Within RPBE, Ru self-diffusion along the coincidence interface of Ru(0001) with N-terminated WC-type TaN(0001) (16:13 supercell match, relative rotation 13.9°, with the strain (2.2% and 2.2%) applied to TaN) (remark: the same calculation in r2SCAN missed its lab check; an idealized interface) is found to have an E$_a$ along [2$\bar{1}$$\bar{1}$0], with any defect formation energy included of 2.20 eV, an E$_a$ along [01$\bar{1}$0], with any defect formation energy included of 2.20 eV and an activation energy in the easiest direction minus the bulk value of -2.71 eV.
volume diffusion of Fe in fcc Cu was studied in r2SCAN (remark: this method missed its lab check), where its sum of migration energy and any defect formation energy equals 1.94 eV.
Cu diffusing along the (10$\bar{1}$2)[1$\bar{2}$10] STGB of hcp Ru was studied in r2SCAN (remark: this method missed its lab check), where its E$_a$ along [1$\bar{2}$10], with any defect formation energy included equals 3.65 eV and its E$_a$ along [10$\bar{1}$$\bar{1}$], with any defect formation energy included equals 3.93 eV.
Within r2SCAN, Mo self-diffusion along the Σ5 (001) twist grain boundary in bcc Mo (remark: this method missed its lab check) is found to have an E$_a$ along [310], with any defect formation energy included of 1.89 eV, an E$_a$ along [$\bar{1}$30], with any defect formation energy included of 1.89 eV and an activation energy in the easiest direction minus the bulk value of -2.52 eV.